According to GGA-PBEsol, FeCu2Ca3O6 [P4/mmm] (biaxial ε_∥ = +1%, (001) plane) has a volume of 12 Å³/atom.
At the GGA-PBEsol level, Ga2S2Te [I4_1md] (biaxial ε_∥ = -1.2%, (001) plane) shows a strain normal to the (001) plane of 0.645 %.
At the DFT-LDA level, InGa4N5 [R3m] (+3% biaxial strain in the (0001) plane, other dimensions held) shows a hole mass (harmonic mean over directions) of 0.357 m_e and a mean in-plane stress, positive in tension of 11.70 GPa.
At the HSE06+D3(BJ) level, Ga3Al2As4Sb [R3m] shows a calculated smallest direct gap of 0.558 eV.
According to GGA-PBEsol, Zr2Pb4Sb2O13 [Imm2] (uniaxially strained by -3.6% along [100], zero transverse strain) has an energy relative to the unstrained cell of 16.31 meV/atom and a uniaxial stress, positive in tension of -9.954 GPa.
At the HSE06@PBE level, γ-Ge3N4 [Fd-3m] (biaxial ε_∥ = +1%, (111) plane) shows a calculated band gap of 3.2 eV.
At the r2SCAN meta-GGA level, TiZrCaSrO6 [P-42c] shows a formation energy of -3.5 eV/atom.
According to GGA-PBEsol, Ge2BC2 [I4/mmm] (remark: doubtful) has a density of 5.049 g/cm³.
According to GGA-PBEsol, HfNbC2 [R-3m] has a volume of 12 Å³/atom.
According to GGA-PBEsol, W3GeSi5 [Cm] (+3% uniaxial strain along [010], other dimensions held) (remark: doubtful) has a density of states within about 0.2 eV of the Fermi level of 0.106 states/eV per atom.
According to GGA-PBE, W2NbTaAs8 [Cm] (biaxial ε_∥ = -1%, (100) plane) has a density of states within about 0.4 eV of the Fermi level of 0.332 states/eV per atom.
According to GGA-PBEsol, PbSiSb2 [R3m] (in the PbSiBi2 lattice) has a calculated band gap of 0.0 eV.
According to r²SCAN+rVV10, pyrite-type RuTe2 has a calculated smallest direct gap of 0.342 eV.
At the rev-vdW-DF2 level, Al2NP [P3m1] (remark: without LO-TO splitting) shows a highest zone-center phonon of 638 cm-1.
According to DFT-LDA, IrTi3Si4 [Pm] (-2% uniaxial strain parallel to [001]) has a density of states within about 0.2 eV of the Fermi level of 0.536 states/eV per atom, an energy relative to the unstrained cell of 2.405 meV/atom and a uniaxial stress, positive in tension of -2.819 GPa.
According to PBE+D3(BJ), AlBNP [P-6m2] (remark: without LO-TO splitting) has a highest zone-center phonon of 1022 cm-1.